Simulation summary

Formula	Space group	Functional	Atomic volume [Å^3/atom]
CoPdZnO4	Imma	r²SCAN	10.5
MgHF	Ima2	PET-MAD-S 1.6 (machine-learned potential)	10.6
HfRhIn5	P4/mmm	LDA	20.4
HfTi2C2	P3m1	GGA-PBEsol	13.1